Calculated properties

Crystal	Space group	Functional	Calculated VBM–CBM gap [eV]
BaPdCm2O5	P4/mbm	HSE	3.67